| crystal | case | functional | shortest Ni-O distance (center to ligand) [Å] | longest Ni-O distance (center to ligand) [Å] | Ni-N distance [Å] | smallest N-Ni-O angle [degrees] | largest N-Ni-O angle [degrees] | O-Ni-O angle [degrees] |
|---|---|---|---|---|---|---|---|---|
| gaseous Ni(OH)(dmamp)⁺ | doublet, cation of: (1-dimethylamino-2-methyl-2-propoxo)(hydroxo)nickel | ωB97X-D3(BJ) | 1.689 | 1.696 | 1.875 | 90 | 107 | 163 |